Relaxed structures from a DFT study of interstitial O near the interface of amorphous HfO2 on amorphous In2O3

They can include metastable forms and reference structures, such as a clean host or a free molecule. Learned potentials proposed many of the starting structures, and made any amorphous part.

A periodic cell (Hf80In104O317), relaxed in HSE06:
501
Lattice="11 11 0 -11 11 0 0 0 26.2338" pbc="T T T"
O -0.154 9.512 0.019
O -0.146 20.428 0.011
Hf 7.822 7.923 0.239
Hf -3.304 8.142 0.244
O -1.369 18.045 0.237
Hf -5.497 5.517 0.266
O -5.195 9.489 0.267
O -1.504 7.184 0.352
O -0.006 15.558 0.376
Hf -5.453 16.52 0.359
O 3.801 6.397 0.543
O 0.963 11.945 0.536
In 1.786 16.692 0.548
O 3.836 17.498 0.479
In -1.212 11.264 0.649
O -9.985 11.739 0.551
In 1.729 5.61 0.725
In 9.712 11.084 0.658
O -3.295 11.862 0.734
O 2.51 3.616 0.814
O -0.344 4.549 0.78
O 7.623 11.818 0.801
O 5.526 9.385 1.036
O 2.668 14.708 0.988
O -8.204 9.7 1.117
O 2.591 9.886 1.06
In 0.679 2.718 1.254
In -6.716 8.297 1.413
In -5.304 11.352 1.39
In 0.7 13.95 1.449
In 3.65 8.217 1.473
In 5.591 11.451 1.51
O 6.654 6.912 1.569
O -4.604 7.192 1.573
O -7.243 12.339 1.601
O 3.685 12.37 1.632
O 8.632 9.272 1.669
O -2.373 9.372 1.69
O -1.156 1.844 1.866
In -0.268 8.395 1.911
In -0.234 19.289 1.905
O -1.151 12.972 1.964
In 7.888 13.801 2.009
O 1.644 7.454 2.08
In -3.098 13.873 2.051
O -5.479 15.569 2.119
O 5.462 15.686 2.06
O 1.548 18.216 2.063
In -8.896 11.156 2.448
In 2.018 11.24 2.487
O -4.889 12.982 2.649
O 6.04 13.117 2.686
In 4.134 14.159 2.711
O 1.21 4.989 2.835
In -6.798 14.049 2.762
O 0.951 15.742 2.923
O -2.887 4.683 3.048
In -0.874 5.236 2.996
O -2.731 15.721 2.99
O 0.241 21.121 3.039
O 0.181 10.172 3.116
O 1.328 2.007 3.201
O -5.429 10.187 3.234
In 7.372 9.291 3.298
O 1.275 12.994 3.328
In -4.696 6.059 3.406
O -6.723 7.505 3.408
O 4.161 7.597 3.424
In -3.541 9.31 3.356
O 5.574 10.347 3.441
In -4.45 16.895 3.439
O -0.916 7.244 3.577
In -0.881 16.327 3.65
O -0.912 18.427 3.734
In 2.332 17.459 3.8
In -0.726 1.506 3.92
In 2.294 6.54 3.89
In -0.792 12.517 4.006
O 8.228 13.006 4.073
O 3.491 4.492 4.201
O -2.801 13.12 4.17
O 3.442 15.575 4.179
O -0.611 3.59 4.432
O -3.739 7.603 4.367
O 7.178 7.611 4.381
O -8.342 10.6 4.497
O 2.659 10.633 4.528
In 1.519 3.692 4.589
In -4.675 12.024 4.624
In 6.317 12.026 4.635
O -6.621 13.027 4.681
O 4.29 13.098 4.676
In 1.55 14.637 4.694
In -6.792 9.095 4.844
In 4.22 9.136 4.878
O -3.131 10.544 4.938
O 7.896 10.452 4.94
O -0.585 14.473 4.869
In 0.778 20.608 5.018
In 0.803 9.684 5.101
In -2.825 3.777 5.205
O -4.696 5.132 5.333
O 2.243 19.074 5.261
O 2.216 8.12 5.363
O -4.611 16.053 5.42
In -1.987 7.416 5.502
O 1.316 5.608 5.628
In -2.744 14.64 5.625
O 1.272 16.625 5.585
In -2.071 18.582 5.572
O -0.295 0.503 5.65
O -0.346 11.488 5.726
O -1.809 16.544 5.683
In -6.25 14.779 5.846
In 4.761 14.793 5.832
O -1.881 5.445 5.874
In -7.825 11.923 6.123
O -5.939 10.738 6.172
O 5.084 10.817 6.241
In 3.193 11.943 6.167
O 6.679 13.527 6.186
O 1.769 2.549 6.308
O -0.687 8.859 6.348
O -4.359 13.459 6.29
O -0.648 19.919 6.427
O 1.788 13.563 6.451
O -6.364 7.977 6.615
O 4.644 8.019 6.641
In 9.004 10.588 6.643
In -2.048 10.458 6.681
In -0.241 4.976 7.024
In 2.617 6.771 7.039
In -0.253 15.986 7.001
In 2.623 17.764 6.985
In -4.954 6.404 7.132
In 6.014 6.41 7.149
O -3.354 7.889 7.1
O 7.598 7.887 7.15
O 4.184 16.281 7.239
O 4.189 5.288 7.254
In 0.352 1.614 7.541
O -1.192 3.114 7.504
O -6.847 13.401 7.479
O 4.201 13.42 7.483
O -1.374 14.161 7.479
O 1.868 10.931 7.629
O -9.108 10.952 7.619
In 0.292 12.601 7.551
In 6.011 12.446 7.844
In -5.305 9.393 7.867
In 5.72 9.416 7.904
In -5.041 12.418 7.916
O -3.622 10.796 8.068
O 7.41 10.829 8.051
O 1.554 16.036 8.141
O 1.576 5.044 8.175
O -0.928 17.449 8.33
O -0.88 6.471 8.357
O -0.892 11.085 8.382
O 10.137 11.107 8.371
O 1.666 18.718 8.536
In 2.967 3.657 8.614
O -3.709 5.185 8.601
O 1.687 7.736 8.598
In 0.402 9.321 8.637
In 2.952 14.648 8.582
O -3.721 16.177 8.613
In 0.387 20.317 8.577
In -2.703 7.205 9.028
O -6.301 10.995 9.023
O 4.705 11.023 9.018
O -5.016 7.716 9.07
O 5.966 7.714 9.095
In -2.724 18.207 9.06
In -2.253 3.538 9.326
O 1.524 2.196 9.385
O 1.495 13.187 9.376
In -2.286 14.545 9.383
In -8.331 11.384 9.617
In 2.674 11.392 9.621
O -4.405 13.4 9.641
O 6.638 13.409 9.584
In 0.7 6.082 9.737
O -1.422 8.891 9.691
In 0.687 17.09 9.701
O -1.422 19.885 9.677
In -2.392 10.818 10
In 8.633 10.829 9.981
O -0.563 4.416 10.1
O -0.548 15.398 10.056
O 4.066 4.24 10.205
O 4.068 15.23 10.174
In -4.951 15.506 10.186
In 6.059 15.497 10.158
O -9.607 9.983 10.417
O 1.392 10.012 10.462
O -1.668 1.829 10.616
O -1.683 12.822 10.626
O -4.321 10.031 10.829
O 6.686 10.035 10.804
In 5.603 11.849 10.849
In -5.414 11.831 10.898
In 0.354 2.892 11.11
O -3.059 7.324 11.14
In -5.299 8.021 11.137
In 0.369 13.907 11.111
O -7.406 7.453 11.247
In 5.691 8.029 11.152
O -3.059 18.328 11.159
O -3.174 4.264 11.312
O 3.592 7.458 11.264
O 3.63 12.171 11.341
O -3.172 15.269 11.328
O -7.385 12.157 11.352
O 0.479 18.174 11.433
O 0.483 7.186 11.456
O 1.691 4.757 11.563
O 1.691 15.751 11.552
O -5.251 5.924 11.697
O 5.749 5.931 11.72
In -1.302 8.278 11.798
In -1.294 19.289 11.788
In 2.014 19.612 11.846
In 2.015 8.615 11.867
In 3.677 16.437 11.947
In 3.671 5.449 11.974
O 9.047 10.298 12.044
O -1.956 10.287 12.063
In -2.712 13.593 12.443
In 8.294 13.598 12.428
O -4.238 12.178 12.513
O 6.758 12.194 12.481
O 0.967 1.604 12.744
In -3.325 5.894 12.697
O 0.974 12.608 12.734
In -3.325 16.904 12.719
O -0.758 3.688 12.898
In 0.225 5.518 12.936
O -0.756 14.691 12.888
In 0.232 16.521 12.929
In 3.062 13.238 13.052
In -7.957 13.25 13.053
O -6.556 14.719 13.121
O 4.448 14.72 13.112
O -5.169 8.692 13.169
O 5.827 8.711 13.167
In -3.791 10.251 13.228
In 7.203 10.27 13.199
O 0.199 9.068 13.298
In -0.488 11.014 13.306
O 0.209 20.062 13.275
O -1.493 6.8 13.374
In 10.469 10.986 13.361
O -1.488 17.805 13.373
O -7.887 9.105 13.534
O 3.11 9.101 13.555
O -1.715 12.569 14.013
O 9.277 12.575 14.014
O 3.985 17.105 14.149
O 1.611 3.937 14.245
O 3.978 6.107 14.16
O -3.802 14.462 14.181
O 7.2 14.453 14.177
O 1.609 14.934 14.238
O -4.248 5.997 14.549
Hf 0.131 2.667 14.603
O 8.76 9.322 14.645
O -7.349 12.027 14.608
O 3.65 12.018 14.612
Hf 0.131 13.666 14.606
O -4.266 17.002 14.559
O 0.782 6.443 14.728
Hf -6.49 8.11 14.695
Hf 4.519 8.118 14.707
O -2.275 9.273 14.687
O 0.786 17.443 14.723
In -8.752 10.448 14.818
Hf -5.59 15.323 14.799
Hf 5.42 15.323 14.79
In 2.25 10.435 14.854
O 0.517 0.563 15.138
Hf -0.553 8.038 15.111
O 6.905 11.354 15.138
O 0.515 11.552 15.125
Hf -0.554 19.033 15.104
O -4.098 11.352 15.154
Hf 2.435 5.519 15.519
Hf 2.441 16.511 15.505
Hf -3.057 13.204 15.616
Hf 7.949 13.205 15.617
O -1.314 3.63 15.666
O 1.202 8.832 15.734
O -1.316 14.629 15.664
O 1.194 19.855 15.706
O -4.848 8.397 15.828
O 6.189 8.417 15.805
O 3.602 3.882 15.944
O 3.614 14.873 15.926
O -7.145 9.768 16.069
O 3.88 9.762 16.073
Hf -6.075 11.629 16.199
Hf 4.942 11.627 16.191
O -1.757 6.531 16.266
O 3.341 7.205 16.323
O -5.099 13.602 16.266
O 5.913 13.601 16.266
O -1.78 17.523 16.252
O 3.327 18.205 16.308
Hf -3.84 6.832 16.417
Hf -3.849 17.831 16.43
Hf -2.913 10.074 16.481
Hf 8.088 10.062 16.465
O 0.896 2.464 16.615
O -1.853 11.828 16.59
O 9.153 11.816 16.592
O 0.901 13.446 16.603
O -5.275 5.355 16.681
O -5.29 16.357 16.689
O -0.952 9.371 16.902
O -0.977 20.309 16.877
Hf -1.6 4.741 17.294
Hf -1.613 15.74 17.287
Hf 0.096 0.794 17.411
O 1.742 5.076 17.375
Hf 2.266 8.517 17.402
Hf 0.098 11.762 17.392
O 1.756 16.058 17.357
Hf 2.264 19.54 17.367
O -2.956 3.235 17.475
O -4.753 10.706 17.472
O 6.267 10.715 17.465
O -2.968 14.236 17.471
Hf 2.572 3.144 17.649
O -7.343 12.169 17.631
O 3.67 12.17 17.622
Hf 2.584 14.126 17.628
O -3.171 8.367 17.749
O 7.808 8.367 17.753
O -9.5 10.422 17.886
O 1.536 10.418 17.867
Hf -4.767 14.986 17.992
Hf 6.247 14.988 17.988
O 0.672 18.484 18.118
O -3.351 5.616 18.238
O 0.655 7.495 18.161
O -3.364 16.614 18.239
O -6.603 14.442 18.565
O 4.41 14.439 18.551
O -0.391 4.445 18.8
Hf -1.107 8.605 18.804
O -2.523 10.363 18.821
O 8.503 10.358 18.816
O -0.383 15.448 18.774
Hf -1.088 19.604 18.801
O 1.504 12.67 18.942
O 1.499 1.682 18.96
O -0.906 12.526 19.042
O -0.915 1.553 19.066
Hf -4.431 9.662 19.115
Hf 6.582 9.666 19.108
O -7.827 9.038 19.188
O 3.181 9.054 19.205
Hf 1.224 16.816 19.343
Hf 1.203 5.822 19.381
O -5.147 7.823 19.392
O 5.829 7.848 19.409
Hf -8.079 11.151 19.374
Hf 2.93 11.154 19.363
O 2.127 3.897 19.642
O 3.121 6.312 19.582
O 2.138 14.884 19.62
O 3.16 17.261 19.569
O -1.94 7.162 19.91
O -6.033 10.702 19.915
O 4.986 10.734 19.894
O -1.958 18.185 19.892
Hf 0.242 13.916 20.115
O -4.862 15.439 20.079
O 6.145 15.447 20.079
Hf 0.239 2.92 20.153
Hf -3.849 6.371 20.224
Hf -3.867 17.383 20.218
O -0.494 20.874 20.247
O -0.512 9.852 20.259
Hf -2.05 11.566 20.432
Hf 8.961 11.557 20.445
Hf -6.963 7.663 20.5
Hf 4.011 7.686 20.545
Hf -6.902 14.637 20.536
Hf 4.1 14.657 20.511
O -3.785 12.762 20.61
O 7.23 12.777 20.621
O 0.507 18.384 20.623
O 0.506 7.388 20.688
O -7.338 12.677 20.787
O 3.656 12.694 20.79
O 7.214 10.224 21.042
O -3.808 10.204 21.059
O 0.272 4.872 21.207
O -9.075 10.729 21.216
O 1.913 10.719 21.205
O 0.295 15.88 21.174
O -2.569 5.101 21.311
O -1.401 13.44 21.337
O -2.563 16.094 21.251
O -1.404 2.443 21.392
O -5.516 6.636 21.522
O 5.45 6.619 21.495
Hf -5.369 11.745 21.541
Hf 5.651 11.75 21.527
Hf 0.857 20.053 21.711
Hf 0.833 9.065 21.76
Hf -3.568 14.474 21.822
Hf -1.093 17.486 21.81
Hf -1.093 6.503 21.854
Hf 7.464 14.455 21.866
O 1.076 2.444 22.026
O 3.185 4.678 21.978
O -3.181 7.546 22.021
O 1.09 13.447 21.974
O 3.213 15.705 21.969
O -3.196 18.526 22.003
O 2.803 19.044 22.036
O 2.767 8.055 22.101
O -5.623 13.815 22.138
O 5.381 13.828 22.142
O -1.671 11.079 22.377
O 9.326 11.076 22.4
O -0.978 19.472 22.6
O -0.992 8.476 22.671
O -6.743 10.916 22.738
O 4.239 10.902 22.678
Hf -8.531 12.031 22.826
Hf 2.485 12.069 22.76
Hf -2.958 9.527 22.889
Hf 8.046 9.494 22.876
Hf 1.32 4.402 23.032
Hf 1.334 15.419 23.004
O -4.574 15.783 23.14
O -4.533 4.753 23.209
O 0.66 6.416 23.204
O 0.704 17.447 23.175
Hf -0.783 1.729 23.33
Hf -0.779 12.76 23.272
Hf -4.51 6.779 23.39
Hf 6.425 6.809 23.37
O 6.097 8.85 23.456
O -4.217 11.286 23.519
O 6.751 11.318 23.507
O -2.788 13.754 23.503
O -4.85 8.806 23.632
O 8.22 13.741 23.569
Hf -6.576 15.392 23.625
Hf 4.442 15.365 23.603
O 0.822 11.546 23.79
O -10.188 11.568 23.848
O -7.978 13.784 23.796
O 2.975 13.822 23.792
O 1.154 20.013 23.8
O 1.108 8.957 23.898
O -1.694 17.193 23.867
O -1.749 6.197 23.953
O 4.527 6.445 23.992
O -0.22 14.605 23.993
O 4.589 17.387 24.024
Hf 2.642 18.285 24
Hf 2.569 7.267 24.073
O -0.186 3.575 24.159
O 2.513 5.182 24.469
Hf -5.978 10.282 24.54
Hf 4.957 10.271 24.478
O 2.513 16.205 24.484
Hf -0.497 18.804 24.635
Hf -0.559 7.81 24.736
O 8.578 8.842 24.747
O -2.447 8.946 24.803
O 3.132 11.479 24.802
O -7.482 8.906 24.899
O -7.867 11.411 24.88
O 3.435 8.928 25.004
O -1.648 12.078 25.004
O 9.304 12.003 25.053
Hf -3.566 12.747 25.098
Hf 7.392 12.659 25.117
In -1.654 4.635 25.334
In -1.585 15.686 25.3
O -4.089 17.441 25.346
O -4.082 6.529 25.421
Hf -9.238 10.065 25.547
Hf 1.671 10.246 25.474
O 4.963 14.836 25.502
O -6.013 14.885 25.515
O 5.437 12 25.64
O -5.519 12.119 25.581
O 1.308 18.36 25.585
O 1.173 7.144 25.661
In -7.426 13.241 25.847
In 3.497 13.263 25.877
O 6.126 9.206 25.98
O -3.188 3.492 26.189
O -3.111 14.536 26.183

A periodic cell (Hf80In104O317, charge -1, net moment 1 μB), relaxed in HSE06:
501
Lattice="11 11 0 -11 11 0 0 0 26.2338" pbc="T T T"
O -0.118 20.487 0.006
Hf 7.801 8.057 0.228
O -1.374 18.112 0.245
Hf -5.406 5.484 0.308
Hf -3.3 8.171 0.295
O -5.22 9.518 0.29
In 1.779 5.566 0.41
Hf 5.572 5.576 0.364
O 3.823 6.433 0.449
O 0.014 15.583 0.385
O -0.307 4.614 0.491
O -1.513 7.173 0.52
In 1.83 16.687 0.517
O 3.898 17.458 0.466
O 4.709 9.757 0.617
O -9.989 11.844 0.59
O 0.902 11.933 0.56
In 9.791 11.188 0.684
In -1.267 11.313 0.656
O -3.34 11.968 0.75
O 7.684 11.925 0.813
O 2.546 3.655 0.912
O 2.679 14.699 1.004
O -8.224 9.745 1.107
O 2.08 9.614 1.186
In -6.784 8.298 1.328
In 3.575 8.207 1.441
In -5.33 11.394 1.41
In 0.699 13.957 1.447
In 0.658 2.883 1.462
In 5.657 11.395 1.456
O 6.596 7.087 1.578
O -4.571 7.192 1.572
O -2.412 9.517 1.634
O 3.67 12.316 1.636
O -7.273 12.358 1.623
O 8.725 9.329 1.688
In -0.043 8.572 1.842
In -0.216 19.285 1.881
O -1.142 1.927 1.953
O 1.57 7.112 1.992
O -1.167 13.03 1.958
In 7.866 13.844 1.982
O 1.601 18.231 2.032
In -3.116 13.924 2.051
O -5.494 15.666 2.141
O 5.5 15.684 2.116
In -1.021 5.668 2.315
In -8.936 11.181 2.458
In 2.021 11.265 2.461
O -4.931 13.065 2.638
O 6.011 13.101 2.629
In -6.831 14.115 2.729
In 4.13 14.134 2.7
O 0.754 4.685 2.868
O 0.961 15.768 2.932
O -2.764 4.742 2.963
O -2.745 15.784 2.969
O 0.271 21.076 3.053
O 0.131 10.279 3.167
O 1.258 1.943 3.336
In 7.538 9.322 3.348
O -5.385 10.267 3.277
O 5.708 10.304 3.347
O 1.275 13.013 3.326
In -4.852 6.188 3.428
O -6.704 7.537 3.367
O 4.095 7.593 3.367
In -3.476 9.391 3.354
In -4.447 16.98 3.429
O -0.91 7.437 3.46
In -0.883 16.321 3.65
O -0.899 18.419 3.735
In 2.224 6.431 3.827
In 2.312 17.45 3.789
In -0.814 1.494 4.04
In -0.798 12.49 3.987
O 8.176 13.083 4.007
O 3.343 4.519 4.125
O -2.81 13.137 4.131
O 3.443 15.588 4.173
O -3.734 7.667 4.33
O 7.21 7.654 4.42
O -8.312 10.602 4.51
O 2.677 10.628 4.492
In 1.394 3.647 4.622
In 6.324 12.045 4.591
In -4.692 12.068 4.598
O -6.654 13.091 4.666
O 4.293 13.107 4.65
In 1.545 14.639 4.696
In -6.769 9.125 4.824
In 4.239 9.122 4.811
O -0.594 14.46 4.841
O 8.018 10.563 4.92
O -3.111 10.598 4.956
In 0.81 20.594 5.033
O -0.659 3.33 5.139
In -2.812 3.892 5.066
In 0.815 9.709 5.119
O 2.276 19.052 5.249
O -4.707 5.182 5.277
O 2.193 8.102 5.263
In -1.96 7.441 5.403
O -4.652 16.093 5.389
O 1.264 5.626 5.571
In -2.734 14.633 5.613
O 1.247 16.62 5.594
In -2.03 18.551 5.597
O -0.252 0.433 5.702
O -0.354 11.498 5.743
O -1.806 16.523 5.708
In -6.288 14.819 5.812
In 4.787 14.798 5.807
O -1.981 5.525 5.966
O 5.12 10.796 6.126
In 3.235 11.933 6.134
In -7.823 11.951 6.132
O 6.688 13.581 6.142
O -5.921 10.798 6.178
O -4.357 13.485 6.256
O 1.813 2.587 6.396
O -0.689 8.852 6.354
O 1.812 13.556 6.449
O -0.607 19.867 6.45
O -6.328 8.008 6.588
O 4.642 8.034 6.598
In -2.059 10.449 6.7
In 9.037 10.525 6.689
In -0.277 4.796 6.848
In 2.588 6.769 6.924
In -0.25 15.976 7.042
In 2.617 17.743 6.979
In -4.94 6.42 7.098
In 6.001 6.427 7.135
O -3.343 7.936 7.07
O 4.137 5.324 7.181
O 7.622 7.938 7.153
O 4.201 16.294 7.207
O 4.235 13.407 7.448
In 0.296 12.61 7.538
O -6.816 13.445 7.472
O -1.374 14.138 7.451
In 0.352 1.598 7.559
O -9.076 10.941 7.626
O 1.863 10.902 7.565
In 6.089 12.502 7.825
O -1.073 3.139 7.883
In -5.326 9.439 7.85
In 5.762 9.414 7.862
In -5.028 12.437 7.878
O 7.431 10.854 8.029
O 1.502 5.026 8.108
O -3.615 10.803 8.102
O 1.584 16.029 8.137
O 1.509 7.72 8.398
O -0.9 11.103 8.397
O 10.174 11.066 8.403
O -0.899 17.436 8.375
In 2.963 14.614 8.543
O -3.698 16.195 8.543
In 2.922 3.655 8.581
O -3.837 5.24 8.629
O -1.187 6.035 8.565
In 0.42 9.426 8.591
O 1.702 18.692 8.555
In 0.411 20.277 8.606
O 4.718 10.984 8.906
In -2.817 7.299 9.02
O -6.295 11.038 9.013
O 5.95 7.678 9.056
O -5.018 7.802 9.085
In -2.711 18.204 9.054
O 1.529 2.171 9.389
In -1.996 4.12 9.43
O 1.549 13.132 9.36
In -2.261 14.491 9.371
In 0.639 6.178 9.559
In 2.727 11.345 9.558
In -8.317 11.372 9.623
O -4.402 13.443 9.592
O -1.398 8.866 9.675
O 6.5 13.33 9.664
In 0.73 17.045 9.746
O -1.409 19.87 9.692
O -0.463 15.277 9.949
In 8.682 10.833 10.003
O 4.087 4.366 10.081
In -2.414 10.81 10.059
In -4.916 15.547 10.121
O 4.022 15.184 10.184
In 6.032 15.369 10.157
O 1.475 9.931 10.383
O -9.586 9.969 10.429
O -0.285 4.549 10.576
O -1.712 12.764 10.612
O -1.59 1.78 10.716
O 6.73 9.954 10.691
In 5.65 11.725 10.788
O -4.395 10.104 10.872
In -5.46 11.963 10.866
In 0.362 2.644 11.134
O -3.076 7.339 11.148
In 5.733 8.001 11.133
In 0.472 13.91 11.14
In -5.334 7.993 11.152
O -3.052 18.281 11.151
O -3.109 4.256 11.267
O -7.411 7.43 11.269
O 3.616 7.411 11.267
O 3.693 11.957 11.318
O -7.423 12.24 11.341
O -3.129 15.267 11.26
O 0.599 7.078 11.39
O 0.469 18.179 11.445
O 1.671 15.817 11.54
O -5.247 5.861 11.673
O 5.797 5.912 11.713
In -1.253 8.225 11.739
In -1.309 19.254 11.804
O 1.994 4.215 11.91
In 2.039 8.585 11.863
In 2.001 19.597 11.869
In 3.749 5.402 11.964
In 3.669 16.412 11.951
O 9.007 10.24 12.078
O -2.067 10.18 12.172
In 8.296 13.538 12.413
In -2.652 13.598 12.405
O 6.745 12.126 12.47
O -4.282 12.3 12.486
In 0.27 5.302 12.667
In -3.338 5.87 12.675
In -3.294 16.842 12.733
O 0.935 1.45 12.819
O 1.187 12.785 12.775
O -0.75 14.677 12.837
O -0.759 3.551 12.992
In 3.236 13.083 12.971
In -8.032 13.435 13.033
In 0.241 16.523 13.009
In -3.997 10.34 13.113
O -6.41 14.7 13.124
O 4.425 14.705 13.113
O -5.179 8.656 13.18
O 5.816 8.719 13.153
O 0.191 8.957 13.2
O -1.438 6.682 13.267
In 7.207 10.253 13.276
O 0.185 20.046 13.308
In 10.43 10.957 13.389
O -1.488 17.776 13.392
O -7.895 9.116 13.533
O 3.091 9.044 13.579
In -0.878 10.661 13.811
O -1.686 12.571 13.99
O 9.192 12.494 14.056
O 7.161 14.427 14.133
O -3.703 14.562 14.14
O 4.032 6.064 14.169
O 4.017 17.096 14.174
O 1.465 15.13 14.315
O 1.654 3.739 14.438
O 0.913 6.28 14.453
Hf 0.193 13.625 14.549
O -4.171 5.978 14.551
O 3.669 11.951 14.629
O -7.338 12.083 14.556
O -4.254 17.057 14.567
Hf 0.097 2.589 14.672
Hf -6.513 8.122 14.734
Hf 4.538 8.079 14.706
O 8.746 9.319 14.71
O 0.826 17.576 14.744
In 2.215 10.388 14.84
In -8.743 10.522 14.768
Hf -5.536 15.34 14.788
Hf 5.408 15.335 14.791
Hf -0.474 7.685 14.924
O -2.014 9.197 14.925
O -4.026 11.307 15.103
O 0.515 11.499 15.099
Hf -0.517 19.08 15.143
O 0.471 0.527 15.216
O 6.862 11.339 15.186
Hf 2.477 5.444 15.489
Hf 2.43 16.534 15.526
Hf 7.91 13.202 15.617
Hf -3.025 13.255 15.569
O -1.275 14.625 15.639
O -1.368 3.583 15.688
O 1.05 8.739 15.707
O 1.216 19.946 15.732
O 6.168 8.428 15.837
O -4.859 8.354 15.85
O 3.595 14.879 15.916
O 3.672 3.88 15.981
O -7.133 9.804 16.027
O 3.832 9.728 16.083
Hf -6.08 11.66 16.15
O -1.673 6.456 16.212
Hf 4.927 11.606 16.218
O -5.059 13.606 16.205
O 3.3 7.196 16.28
O 5.883 13.616 16.256
O -1.753 17.545 16.27
O 3.329 18.237 16.322
Hf -3.79 6.845 16.404
Hf -3.827 17.852 16.445
Hf 8.079 10.081 16.52
O 0.966 13.398 16.541
Hf -2.828 10.152 16.6
O 9.104 11.839 16.633
O -1.836 11.934 16.556
O 0.831 2.433 16.712
O -5.264 5.383 16.659
O -5.269 16.384 16.704
O -0.944 20.405 16.939
Hf -1.62 4.689 17.311
O 1.729 5.067 17.341
Hf 2.252 8.537 17.34
O -0.819 9.821 17.296
Hf -1.584 15.738 17.253
Hf 0.052 0.73 17.441
O -4.771 10.69 17.419
Hf 0.096 11.726 17.448
O -2.969 14.269 17.436
O 1.741 16.056 17.366
Hf 2.267 19.57 17.377
O -3 3.215 17.508
O 6.237 10.704 17.519
Hf 2.567 3.118 17.64
O -7.363 12.177 17.582
Hf 2.567 14.116 17.617
O -2.988 8.377 17.698
O 3.725 12.195 17.68
O 7.837 8.377 17.767
O 1.68 10.471 17.766
O -9.496 10.415 17.964
Hf -4.76 15.004 17.99
Hf 6.221 15.013 17.981
O 0.642 7.489 18.125
O 0.676 18.494 18.096
O -3.343 5.631 18.219
O -3.344 16.624 18.249
O -6.59 14.411 18.571
O 4.388 14.488 18.55
O -0.394 4.445 18.801
O 8.488 10.37 18.846
O -0.388 15.44 18.771
Hf -1.062 19.612 18.834
Hf -1.023 8.6 18.87
O -2.683 10.476 18.874
O 1.509 1.675 19.007
O 1.494 12.649 18.96
O -0.928 1.558 19.082
Hf -4.512 9.72 19.127
O -0.923 12.539 19.071
O 3.13 9.025 19.176
O -7.747 9.069 19.169
Hf 6.578 9.66 19.15
Hf 1.202 5.823 19.34
Hf 1.213 16.812 19.333
O -5.124 7.837 19.354
O 5.82 7.835 19.368
Hf 2.945 11.14 19.366
Hf -8.086 11.177 19.387
O 3.139 17.278 19.544
O 2.128 3.906 19.618
O 3.123 6.286 19.588
O 2.126 14.877 19.623
O -1.985 7.178 19.937
O -6.032 10.818 19.898
O -1.975 18.215 19.918
O 4.951 10.635 20.001
Hf 0.235 2.918 20.143
Hf 0.239 13.918 20.13
O 6.148 15.444 20.079
O -4.873 15.464 20.076
Hf -3.867 6.384 20.225
Hf -3.867 17.396 20.21
O -0.544 9.918 20.29
O -0.483 20.902 20.252
Hf -6.97 7.661 20.482
Hf 4.001 7.701 20.506
Hf -2.089 11.61 20.453
Hf 8.939 11.578 20.464
Hf 4.096 14.637 20.517
Hf -6.913 14.677 20.528
O 0.44 7.45 20.605
O -3.806 12.815 20.648
O 0.485 18.411 20.587
O 7.208 12.776 20.666
O -7.35 12.722 20.83
O 3.682 12.679 20.802
O -3.884 10.229 21.106
O 7.215 10.232 21.068
O 0.279 4.901 21.174
O -9.06 10.736 21.22
O 1.927 10.734 21.224
O 0.288 15.896 21.171
O -2.577 5.104 21.308
O -2.574 16.123 21.265
O -1.409 2.454 21.399
O -1.41 13.47 21.361
O -5.53 6.649 21.491
O 5.441 6.642 21.469
Hf 5.639 11.727 21.611
Hf -5.38 11.796 21.57
Hf 0.806 9.105 21.735
Hf 0.854 20.066 21.707
Hf -1.123 6.524 21.822
Hf -1.097 17.51 21.817
Hf -3.581 14.52 21.851
Hf 7.443 14.472 21.874
O 1.09 2.456 22.001
O 3.175 4.708 21.993
O -3.224 7.561 22.025
O 2.725 8.082 22.032
O 1.09 13.454 21.987
O 3.203 15.701 21.959
O -3.218 18.551 22.026
O 2.792 19.066 22.006
O 5.377 13.849 22.171
O -5.64 13.869 22.171
O -1.711 11.107 22.403
O 9.34 11.081 22.405
O -1.039 8.491 22.645
O -0.972 19.481 22.584
O -6.749 10.931 22.743
O 4.259 10.986 22.84
Hf -8.516 12.061 22.815
Hf 2.495 12.076 22.813
Hf -2.997 9.548 22.89
Hf 8.031 9.524 22.903
Hf 1.312 4.421 22.983
Hf 1.329 15.43 22.997
O 0.656 6.451 23.142
O 0.723 17.474 23.145
O -4.543 4.797 23.209
O -4.584 15.823 23.183
Hf -0.76 1.72 23.322
Hf 6.365 6.868 23.35
Hf -0.796 12.786 23.289
Hf -4.552 6.825 23.399
O 6.059 8.883 23.49
O 6.817 11.352 23.51
O -2.797 13.801 23.52
O -2.753 2.843 23.614
O -4.889 8.852 23.624
O -4.239 11.332 23.558
Hf -6.576 15.404 23.635
Hf 4.432 15.392 23.604
O 1.031 9 23.829
O -10.168 11.579 23.843
O 0.805 11.57 23.816
O -7.995 13.817 23.814
O 2.979 13.829 23.805
O 1.158 20.035 23.796
O -1.748 6.214 23.93
O 4.453 6.463 23.91
O -1.665 17.211 23.88
O 4.542 17.436 23.941
Hf 2.525 7.312 23.981
O -0.22 14.626 24.004
Hf 2.624 18.311 23.979
O -0.174 3.579 24.064
O 2.438 5.206 24.511
O 2.5 16.223 24.481
Hf -5.991 10.32 24.561
Hf -0.493 18.831 24.641
Hf -0.599 7.834 24.691
O 8.649 8.875 24.722
Hf 4.971 10.229 24.703
O -2.497 8.883 24.793
O -7.496 8.928 24.919
O 3.318 8.938 24.906
O -7.867 11.447 24.876
O 3.083 11.477 24.932
O -1.692 12.124 25.016
In -1.74 4.527 25.129
O 9.346 12.062 25.059
Hf 7.396 12.665 25.111
Hf -3.604 12.811 25.109
In -1.569 15.724 25.321
O -4.15 17.583 25.345
O -4.096 6.574 25.412
Hf 1.602 10.231 25.444
Hf -9.25 10.112 25.537
O -6.049 14.94 25.541
O 4.932 14.906 25.504
O 1.145 7.259 25.602
O -5.552 12.167 25.599
O 5.444 12.166 25.61
O 1.313 18.365 25.584
In -7.476 13.262 25.875
In 3.537 13.274 25.893
O 6.566 9.637 25.964
O -0.284 9.54 26.149
O -3.276 3.579 26.179
O -3.148 14.631 26.184
